DFT results

ZrFeNi<sub>6</sub> (P4/mmm, no. 123) was studied in EAM (force field), where its lowest optical phonon at the zone centre (negative if imaginary) equals 108.6 cm⁻¹.
Within PET-OMat-S (machine-learned potential), Rb2GeCl4 (C2/m) is found to have a lowest optical phonon at the zone centre (negative if imaginary) of -99.84 cm⁻¹.
Within PBEsol, Fe<sub>4</sub>Ir (I4/m, no. 87) ((100) in-plane biaxial strain of +2.4%, no out-of-plane cell relaxation) (remark: doubtful) is found to have an energy relative to the unstrained cell of 18.22 meV/atom.
WAu<sub>4</sub> (I4/m, no. 87) (under uniaxial strain of +2% in the [100] direction) was studied in PBEsol, where its volume equals 17 Å³/atom.